DFT results

Compound  Functional  Remark  ΔE_diss(0 K) [eV]
gas-phase dissociation ZrCp2Me⁻ → ZrCpMe⁻ + Cp  ωB97M-V//ωB97X-D3(BJ)  not checked against measurements; a ground state's spin is unsure  4.56
the gas-phase dissociation SiPhF3⁺ → SiF3⁺ + Ph  ωB97M-V//ωB97X-D3(BJ)  not checked against measurements  4.34